First-principles data

At the PBEsol on r2SCAN+rVV10 geometries level, a wurtzite ZnO (0001) slab model (space group P63mc, 7 cation layers, no substrate) (2×2 supercell, 2 OH⁻ added on the face P points toward and 2 H⁺ on the opposite face, 1 substitutional Be_Zn per 36 Å² in the outermost cation layer of that opposite face) (remark: not checked against measurements) shows a solution energy (taking up wurtzite BeO and giving off wurtzite ZnO) of 0.405 eV per Be. At the DFT (PBEsol) level, Cl diffusion along the coincidence interface of Cu(111) with Ta-terminated rock-salt TaN(111) (domain-matched at 13:9 surface unit cells, 13.9° twist, TaN carrying strains of -2.3% and -2.3%) (remark: the same calculation in r2SCAN missed its lab check; an idealized interface) shows a diffusion activation energy along [1̄01], including any defect formation of 2.06 eV, a diffusion activation energy along [12̄1], including any defect formation of 2.06 eV, an activation energy difference relative to bulk diffusion, along the easiest direction of 0.46 eV and an activation energy of the triple product sδD_gb minus that of bulk diffusion (easiest direction) of -0.52 eV. At the r2SCAN+rVV10 level, the band of the antisymmetric Hf-N stretch of N bonded to two C and Hf (mixed with the rock of CH3 bonded to N; symmetric N-C stretch of CH3 bonded to N; one mode per cell) at the reacting site after the step Mg-O-H* + Hf(NMe2)4 → Mg-O-Hf(NMe2)3* + HNMe2 (earlier: MgCp2 binds at O-H and loses Cp as CpH, then H2O replaces the grafted group's Cp with OH, releasing CpH) on α-cristobalite SiO2(101) with 4.9 single silanols per nm² (1.6 nm² cell) (remark: such values missed their lab check in r2SCAN+rVV10; the product may have lower forms) shows a harmonic frequency of 541 cm⁻¹ and a harmonic frequency with H replaced by D of 481 cm⁻¹. According to r2SCAN+rVV10, a surface Si atom (bonded to 3 C, and to C and Zn of the adsorbate; level with the adsorbate-free surface's top heavy atom) beside reacted ZnEt2 (split into C2H5Zn (on C and Si) and C2H5 (on Si)) on bare 4H-SiC(112̄0) (coverage = 0.93/nm2) (remark: other products may be lower) has a smallest bond length d(Si–C) of 1.86 Å, a length of the longest silicon–carbon bond of 1.90 Å, a substrate–adsorbate bond distance d(Si–C) of 1.89 Å and a substrate–adsorbate bond distance d(Si–Zn) of 2.49 Å. At the DFT (r2SCAN) level, an O atom (bonded to 2 In and 2 Ga; to 2 In and 1 Ga without the defect; 3.30 Å from the defect) at interstitial H (charge +1; as a hydroxyl; nearest metals Zn at 2.3 Å, Ga at 2.4 Å, In at 2.6 Å, Ga at 3.0 Å and In at 3.0 Å) in amorphous In-Ga-Zn oxide (In:Ga:Zn = 3:2:1) (remark: not checked against measurements; a learned potential made the glass; without the cell's charged background, about 0.2 eV higher per unit of positive charge; with the core hole its sign may differ) shows an initial-state O 1s binding energy relative to the average for oxygen in the defect-free film of 0.24 eV and an initial-state ΔBE(O 1s) vs. the same atom without the defect of 0.39 eV. At the binary-encounter-Bethe (BEB) theory on G0W0 levels//ωB97X-D3(BJ) level, gaseous YCp2H (name: bis(cyclopentadienyl)hydridoyttrium) (remark: not checked against measurements) shows a 10 eV total electron ionisation (EI) cross-section of 1.23 Å², a 12 eV total electron ionisation (EI) cross-section of 3.25 Å², a 15 eV total electron ionisation (EI) cross-section of 6.79 Å², a 20 eV total electron ionisation (EI) cross-section of 13.0 Å², a 30 eV total electron ionisation (EI) cross-section of 21.7 Å² and a 50 eV total electron ionisation (EI) cross-section of 28.3 Å². At the DFT (r2SCAN) level, Ni at the Ir/SiO₂ coincidence phase boundary, (111) plane of Ir against the O-terminated (0001) plane of α-quartz SiO₂ (Γ = 1/0.83 atoms/nm², 13:4 interface supercell, twisted by 13.9°, SiO₂ lattice strained -0.4% and -0.4%) (remark: not checked against measurements; an idealized interface, with no sites tried inside the SiO2; the partner has distorted; may depend strongly on the coverage; the fracture surfaces are metastable; the bare oxygen-rich face may have a lower form) shows a fracture-surface segregation energy of a solute in Ir, from a bulk substitutional site to the Ir fracture surface, negative if bound of -0.32 eV. At the hybrid DFT (HSE06) level, Na on Zn's site next to S on O's site in wurtzite ZnO (P63mc) (charge 0, spin 1/2, about C3v symmetry, nucleus: O with 3 Zn at 1.91 to 1.94 Å and 1 Na at 2.13 Å, 3.44 Å from the atom with the most spin, mean of 3 alike) (remark: this charge is never the stable one) shows a PAW-sphere p spin population of the atom of 0.034 electrons.